Calculated properties

## wurtzite GaN, complex of substitutional Li on the Ga site and substitutional Mg on the Ga site (Li_{Ga}–Mg_{Ga}), net spin moment: 2 μB for charge -1, 1 μB for charge -2
r2SCAN results
remark: the pair isn't bound at some charges; such values missed their lab check
structural relaxation energy of the q = -1 state from the atomic positions of the q = -2 state: 0.20 eV
Huang–Rhys factor in charge state -1, starting from the geometry of charge state -2: 3.5
effective harmonic phonon energy of the q = -1 potential energy curve in the -1/-2 configuration coordinate diagram: 30 meV
structural relaxation energy of the q = -2 state from the atomic positions of the q = -1 state: 0.25 eV
Huang–Rhys factor in charge state -2, starting from the geometry of charge state -1: 4.2
effective harmonic phonon energy of the q = -2 potential energy curve in the -1/-2 configuration coordinate diagram: 40 meV

## 4H-SiC (P6_3mc, hexagonal), complex of substitutional P on the C site and a native C interstitial (P_{C}–C_{i}), at the h site of C, total magnetic moment 1 μ_B for q = 0 and 0 μ_B for q = -1
DD-r2SCAN results
remark: such values missed their lab check
structural relaxation energy of the q = 0 state from the atomic positions of the q = -1 state: 0.45 eV
Huang–Rhys factor in charge state 0, starting from the geometry of charge state -1: 7.3
effective harmonic phonon energy of the q = 0 potential energy curve in the 0/-1 configuration coordinate diagram: 55 meV
structural relaxation energy of the q = -1 state from the atomic positions of the q = 0 state: 0.40 eV
Huang–Rhys factor in charge state -1, starting from the geometry of charge state 0: 6.2
effective harmonic phonon energy of the q = -1 potential energy curve in the 0/-1 configuration coordinate diagram: 57 meV

## sapphire (Al2O3), substitutional C on the O site (C_{O}), N↑ − N↓ equivalent to 1 μB at q = -1 and 0 μB at q = -2, higher-lying local minimum at q = -1
HISS results
remark: such values missed their lab check
structural relaxation energy of the q = -1 state from the atomic positions of the q = -2 state: 1.48 eV
Huang–Rhys factor in charge state -1, starting from the geometry of charge state -2: 22
effective harmonic phonon energy of the q = -1 potential energy curve in the -1/-2 configuration coordinate diagram: 60 meV
structural relaxation energy of the q = -2 state from the atomic positions of the q = -1 state: 1.50 eV
Huang–Rhys factor in charge state -2, starting from the geometry of charge state -1: 22
effective harmonic phonon energy of the q = -2 potential energy curve in the -1/-2 configuration coordinate diagram: 61 meV

## α-quartz SiO2, complex of substitutional Zr on the Si site and a H interstitial (Zr_{Si}–H_{i}), N↑ − N↓ equivalent to 1 μB at q = 0 and 0 μB at q = -1, higher-lying local minimum at q = 0
HISS results
remark: one charge is never the lowest (negative U); such values missed their lab check
structural relaxation energy of the q = 0 state from the atomic positions of the q = -1 state: 2.38 eV
structural relaxation energy of the q = -1 state from the atomic positions of the q = 0 state: 3.28 eV

## monoclinic HfO2 (P2_1/c, monoclinic), complex of substitutional Sc on the Hf site and a Cu interstitial (Sc_{Hf}–Cu_{i}), net spin moment: 1 μB for charge -1, 0 μB for charge -2
DD-r2SCAN results
remark: one charge is never the lowest (negative U); such values missed their lab check
structural relaxation energy of the q = -1 state from the atomic positions of the q = -2 state: 1.02 eV
Huang–Rhys factor in charge state -1, starting from the geometry of charge state -2: 28
effective harmonic phonon energy of the q = -1 potential energy curve in the -1/-2 configuration coordinate diagram: 30 meV
structural relaxation energy of the q = -2 state from the atomic positions of the q = -1 state: 0.97 eV
Huang–Rhys factor in charge state -2, starting from the geometry of charge state -1: 25
effective harmonic phonon energy of the q = -2 potential energy curve in the -1/-2 configuration coordinate diagram: 32 meV

## diamond cubic Si (Fd-3m, cubic), substitutional Gd (Gd_{Si})
HSE06 results
remark: not converged with the cell's size; a charge may not be stable; unreliable, as a larger cell changes the relaxation energy greatly; not checked against measurements
Franck–Condon shift for hole capture at charge -1: 0.21 eV

## ZrHfO4 (Pc, monoclinic), complex of substitutional Y on the Zr site and a H interstitial (Y_{Zr}–H_{i}), N↑ − N↓ equivalent to 1 μB at q = -1 and 0 μB at q = -2, higher-lying local minimum at q = -2
HSE06 results
remark: one charge is never the lowest (negative U); such values missed their lab check
structural relaxation energy of the q = -1 state from the atomic positions of the q = -2 state: 2.15 eV

## rutile TiO2 (P42/mnm), Re on Ti's site, net spin 0 μB at charge +3 and 1 μB at charge +2
r2SCAN results
remark: depends on the cell's size; from an extrapolated curve; such values missed their lab check
structural relaxation energy of the q = +2 state from the atomic positions of the q = +3 state: 0.81 eV
Huang–Rhys factor in charge state +2, starting from the geometry of charge state +3: 21